{"compound": "amorphous Ga-Zn oxide (Ga:Zn = 5:1)", "system": "O atom (neighbours Ga at 1.79 Å (which has 3 O), Ga at 1.82 Å (4 O), Zn at 2.08 Å (5 O); 3.11 Å from the defect) at an O vacancy holding one H (charge 0; as H on metal; the missing O was bonded to 2 Ga and 1 Zn; nearest metals Ga at 1.8 Å, Ga at 2.0 Å, Zn at 2.4 Å, Ga at 3.1 Å and Ga at 3.1 Å)", "method": "LAK on r²SCAN geometries", "remark": "a learned potential made the glass; this form is never the stable one in HSE06", "s-channel spin population in the atom's projector augmented-wave sphere [electrons]": 0.002, "p-electron spin moment of the atom within its PAW sphere [electrons]": 0.063}
{"compound": "non-crystalline In-Zn oxide of metal composition In:Zn = 5:1", "system": "Zn atom (neighbours O at 1.94, 1.96 and 1.96 Å; nearest metal In at 2.77 Å; 2.12 Å from the defect) at an O vacancy (charge +1; the missing O was bonded to 2 In and 1 Zn; nearest metals In at 1.6 Å, Zn at 2.1 Å, In at 2.5 Å, In at 2.6 Å and Zn at 2.7 Å)", "method": "LAK on r²SCAN geometries", "remark": "a learned potential made the glass; it may ionize in a larger cell; this form is never the stable one in HSE06", "s-channel spin population in the atom's projector augmented-wave sphere [electrons]": 0.018, "p-electron spin moment of the atom within its PAW sphere [electrons]": 0.030, "local d spin magnetization in the PAW sphere [electrons]": 0.014}
{"compound": "non-crystalline In-Ga oxide of metal composition In:Ga = 1:1", "system": "O atom (neighbours Ga at 1.86 Å (which has 4 O), In at 2.15 Å (5 O), In at 2.18 Å (4 O); 3.04 Å from the defect) at an O vacancy (charge +1; the missing O was bonded to 2 In and 1 Ga; nearest metals Ga at 1.7 Å, In at 1.9 Å, In at 2.7 Å, Ga at 3.1 Å and Ga at 3.2 Å)", "method": "r²SCAN", "remark": "a learned potential made the glass; this form is never the stable one in HSE06", "s-channel spin population in the atom's projector augmented-wave sphere [electrons]": 0.008, "p-electron spin moment of the atom within its PAW sphere [electrons]": 0.087}
{"compound": "amorphous In-Ga oxide (In:Ga = 1:2)", "system": "In atom (neighbours O at 2.06, 2.10, 2.18, 2.23, 2.32 and 2.33 Å; nearest metal Ga at 2.98 Å; 5.95 Å from the defect) at an O vacancy (charge +1; the missing O was bonded to 4 Ga; nearest metals Ga at 1.9 Å, Ga at 2.3 Å, Ga at 2.3 Å, Ga at 2.4 Å and Ga at 3.2 Å)", "method": "r²SCAN", "remark": "a learned potential made the glass; this form is never the stable one in HSE06", "s-channel spin population in the atom's projector augmented-wave sphere [electrons]": 0.001, "p-electron spin moment of the atom within its PAW sphere [electrons]": 0.002, "local d spin magnetization in the PAW sphere [electrons]": 0.001}
{"compound": "amorphous 4:1:1 indium-gallium-zinc oxide", "system": "In atom (neighbours O at 2.07, 2.08, 2.10, 2.18, 2.29 and 2.54 Å; nearest metal Zn at 3.06 Å; 4.94 Å from the defect) at an O vacancy (charge +1; the missing O was bonded to 1 In, 1 Ga and 2 Zn; nearest metals Ga at 1.8 Å, In at 2.3 Å, Zn at 2.3 Å, Zn at 2.5 Å and Zn at 3.4 Å)", "method": "LAK on r²SCAN geometries", "remark": "a learned potential made the glass; it may ionize in a larger cell; this form is never the stable one in HSE06", "s-channel spin population in the atom's projector augmented-wave sphere [electrons]": 0.005, "p-electron spin moment of the atom within its PAW sphere [electrons]": 0.005, "local d spin magnetization in the PAW sphere [electrons]": 0.001}
{"compound": "low-density non-crystalline InGaZnO4 (mass density 4.75 g/cm³)", "system": "Ga atom (neighbours O at 1.83, 1.86, 1.86 and 1.86 Å; nearest metal In at 2.99 Å; 4.88 Å from the defect) at an O vacancy (charge +1; the missing O was bonded to 2 In and 1 Ga; nearest metals In at 1.8 Å, Ga at 2.0 Å, Zn at 3.0 Å, In at 3.1 Å and Ga at 3.4 Å)", "method": "HSE06 on r²SCAN geometries", "remark": "a learned potential made the glass; this form is never the stable one in HSE06", "s-channel spin population in the atom's projector augmented-wave sphere [electrons]": 0.001, "p-electron spin moment of the atom within its PAW sphere [electrons]": 0.002, "local d spin magnetization in the PAW sphere [electrons]": 0.001}
{"compound": "amorphous In-Ga oxide (In:Ga = 2:1)", "system": "In atom (neighbours O at 2.11, 2.13, 2.15, 2.17 and 2.26 Å; nearest metal In at 3.16 Å; 4.7 Å from the defect) at an O vacancy (charge +1; the missing O was bonded to 3 In and 1 Ga; nearest metals In at 1.9 Å, In at 2.1 Å, Ga at 2.2 Å, In at 2.7 Å and Ga at 3.3 Å)", "method": "HSE06 on r²SCAN geometries", "remark": "a learned potential made the glass; this form is never the stable one in HSE06", "s-channel spin population in the atom's projector augmented-wave sphere [electrons]": 0.001, "p-electron spin moment of the atom within its PAW sphere [electrons]": 0.001, "local d spin magnetization in the PAW sphere [electrons]": 0.000}
{"compound": "amorphous In-Ga-Zn oxide (In:Ga:Zn = 10:1:1)", "system": "O atom (neighbours In at 2.11 Å (which has 3 O), In at 2.19 Å (6 O), In at 2.21 Å (6 O), In at 2.33 Å (6 O); 3.4 Å from the defect) at an O vacancy (charge +1; the missing O was bonded to 3 In and 1 Zn; nearest metals In at 2.2 Å, In at 2.2 Å, Zn at 2.7 Å, In at 2.8 Å and Zn at 3.7 Å)", "method": "r²SCAN", "remark": "a learned potential made the glass; this form is never the stable one in HSE06", "s-channel spin population in the atom's projector augmented-wave sphere [electrons]": 0.004, "p-electron spin moment of the atom within its PAW sphere [electrons]": 0.050}